According to MACE-MPA-0 (machine-learned potential), Ir2LaAsSi (space group I4mm) has a formation energy of -0.91 eV per atom.
At the HSE06 level, WO3 (tungsten trioxide) (space group P63) (remark: doubtful: two programs disagree under PBEsol) shows a formation energy of -2.03 eV per atom. In experiments on WO3 (monoclinic, P21/c), the formation enthalpy is -842.7 kJ/mol (298 K).
According to PET-MAD-S 1.6 (machine-learned potential), PbCdP2 (space group I-42d) has a formation energy of 0.01 eV per atom.
According to LDA, Ga2AuPdZr2 (space group P-3m1) (2/2 superlattice) has a formation energy of -0.74 eV per atom.
According to rMS-RPBEl, AgNiCu2Co2 (space group Amm2) (1/1 superlattice) (remark: doubtful: it includes the strain energy of another functional's geometry) has a formation energy of 0.24 eV per atom.
According to LDA, CuSiAsS (space group R3m) (remark: doubtful: it includes the strain energy of another functional's geometry) has a formation energy of -0.33 eV per atom.
According to HSE06, GaAlIn2Zr4 (space group Cmmm) (1/1 superlattice) (remark: doubtful: it includes the strain energy of another functional's geometry) has a formation energy of -0.45 eV per atom.
According to vdW-DF2, TiRh2 (space group C2/m) (remark: doubtful: it includes the strain energy of another functional's geometry) has a formation energy of -0.59 eV per atom.